Simulation summary

formula, symmetry, method, remark, K/G, compressional wave velocity [km s⁻¹], transverse wave speed cT [km s⁻¹], average acoustic velocity [km s⁻¹], Debye temperature (ΘD) [K], κ_min [W/(m·K)]
Tm5Ir2, C2/c, DFT (r2SCAN), "metallic, and in good metals electrons carry most of the heat", 2.91, 3.13, 1.52, 1.70, 174, 0.40
La3AlVSe7, P63, r²SCAN+rVV10, -, 2.10, 3.92, 2.11, 2.36, 239, 0.52
BaLa2TiN4, Cmcm, DFT (r2SCAN), -, 2.38, 5.28, 2.74, 3.07, 347, 0.86
IrPd4In5, P4/mmm, DFT (r2SCAN), "metallic, and in good metals electrons carry most of the heat", 3.87, 4.13, 1.81, 2.05, 236, 0.65
YRh2Ga2, P4/nmm, DFT (r2SCAN), "metallic, and in good metals electrons carry most of the heat", 4.60, 4.66, 1.92, 2.17, 248, 0.69
HfZrNb4, F-43m, DFT (r2SCAN), "metallic, and in good metals electrons carry most of the heat", 5.46, 4.52, 1.73, 1.96, 216, 0.60
Na2HPO4·H2O, P-1, DFT (r2SCAN), -, 1.98, 5.53, 3.04, 3.39, 469, 1.4
Ca2Au2Al3, C2/m, DFT (r2SCAN), "metallic, and in good metals electrons carry most of the heat", 1.83, 4.30, 2.42, 2.69, 290, 0.67